Calculated properties

HfO2:Cd (Pca2₁, 3.12% cation-site substitution, 1.56% of O sites vacant for charge balance), fully relaxed, one Hf31CdO63 SQS, lowest unconstrained polarization switching pathway found for 32 f.u.
functional: r2SCAN+rVV10
remark: not checked against measurements
activation barrier for ferroelectric switching: 54.6 meV per formula unit

polar orthorhombic (Pca21) ZrO2 with Mg on 3.12% of the cation sites and compensating vacancies on 1.56% of the O sites, (111) film at -1% biaxial strain, one quasi-random Zr31MgO63 cell, uniform polarization reversal with oxygen crossing the cation planes, through Pbcm
functional: HSE06 on r2SCAN+rVV10 geometries
remark: not checked against measurements
activation barrier for ferroelectric switching: 150.2 meV per formula unit

ZrO2 in the polar orthorhombic Pca2_1 phase, (001)-oriented layer strained biaxially by 0%, whole-crystal polarization flip by way of the tetragonal polymorph
functional: HSE06 on r2SCAN+rVV10 geometries
remark: not checked against measurements
activation barrier for ferroelectric switching: 42.5 meV per formula unit

wurtzite AlN with Sc on 37.5% of the cation sites, stress-free, one quasi-random Al30Sc18N48 cell, uniform polarization reversal through the layered hexagonal structure
functional: r2SCAN+rVV10
remark: not checked against measurements; probably an upper bound
activation barrier for ferroelectric switching: 63.3 meV per formula unit

HfO2:Mg (Pca2₁, 3.12% cation-site substitution, 1.56% of O sites vacant for charge balance), (111) film, +1% biaxial strain, Hf31MgO63 SQS cell, homogeneous polarization switching via Pbcm with O crossing the cation planes
functional: HSE06 on r2SCAN+rVV10 geometries
remark: not checked against measurements
activation barrier for ferroelectric switching: 190.7 meV per formula unit

polar orthorhombic (Pca21) ZrO2 with Y on 3.12% of the cation sites, Sc on 3.12% of the cation sites and compensating vacancies on 1.56% of the O sites, stress-free, one quasi-random Zr30YScO63 cell, lowest unconstrained path found for polarization reversal in 32 formula units
functional: GGA-PBEsol
remark: not checked against measurements
activation barrier for ferroelectric switching: 27.3 meV per formula unit

wurtzite Zn0.67Mg0.33O doped with Sn (2.08% of cation sites), charge-compensated by cation vacancies (2.08% of cation sites), 0 GPa, one Zn30Mg16SnO48 quasirandom supercell, spatially uniform +P to −P switching through P6_3/mmc
functional: r²SCAN
remark: not checked against measurements
activation barrier for ferroelectric switching: 28.1 meV per formula unit
energy difference between the reversed and initial states at fixed dopant positions: 2.2 meV per formula unit
spontaneous polarisation along c, taken as half the switched charge: 73.8 μC cm⁻²

polar orthorhombic Hf0.5Zr0.5O2 with Ge substituting for 6.25% of the cations, (111) film under -2% biaxial strain, one quasirandom Hf15Zr15Ge2O64 supercell, lowest of the unconstrained polarization-reversal paths found, 32 f.u. reversed
functional: DFT-LDA
remark: not checked against measurements; the path passes a structure below both polar states
activation barrier for ferroelectric switching: 2.3 meV per formula unit